Simulation summary

When the reaction O-H* + CoCp(CO)2 → O-Co(CO)2* + CpH (first ligand exchange) on α-cristobalite SiO₂(101) with single silanols (one OH per surface Si) at 4.9 per nm² (slab model with a 1.63 nm² lateral cell) is calculated with HSE06-D3(BJ)//r²SCAN+rVV10 (remark: not checked against measurements), the adsorption energy before reaction (negative if bound) is -0.81 eV, the reaction energy (from the separated reactants to the separated products) is 0.96 eV, the reaction energy (from the separated reactants to the separated products, at the best site found) is 0.52 eV, the reaction energy (from the separated reactants to the adsorbed products, before desorption) is 0.59 eV and the desorption energy of the gaseous product is 0.37 eV.